Simulation summary

| crystal | case | theory | remark | shortest lattice parameter of the pseudocubic cell [angstrom] | second-longest pseudocubic lattice parameter [angstrom] | longest edge of the pseudocubic cell [angstrom] |
|---|---|---|---|---|---|---|
| La-doped tetragonal (P42/nmc) Hf0.5Zr0.5O2 with La on 6.25% of cation sites and compensating vacancies on 1.56% of O sites | Hf15Zr15La2O63 SQS supercell, one configuration, matched to the polar phase's (111) plane at +3% biaxial strain, own lowest-energy orientation | DFT-r2SCAN | not checked against measurements; the tetragonal cell is distorted, and is tetragonal only on average | 5.187 | 5.195 | 5.253 |
| P42/nmc Hf0.5Zr0.5O2 containing 3.12 cation% La, 3.12 cation% Y and compensating vacancies on 1.56% of O sites | zero stress, one Hf15Zr15LaYO63 special quasirandom structure (SQS) | DFT-PBEsol | not checked against measurements; the tetragonal cell is distorted, and is tetragonal only on average; the atoms moved further after the cell was relaxed, which leaves some stress | 5.086 | 5.093 | 5.191 |
| Sr-doped antipolar orthorhombic Pbca ZrO2 with 3.12% Sr on the cation sites and 1.56% charge-compensating O vacancies on the O sites | Zr31SrO63 SQS supercell, one configuration, matched to the polar phase's (001) plane at +3% biaxial strain, own lowest-energy orientation | r2SCAN+rVV10 | not checked against measurements | 4.923 | 5.218 | 5.440 |
| P42/nmc tetragonal ZrO2 containing 6.25% carbon on the metal sites | zero stress, one Zr30C2O64 special quasirandom structure (SQS) | DFT-r2SCAN | not checked against measurements; the tetragonal cell is distorted, and is tetragonal only on average | 5.111 | 5.115 | 5.217 |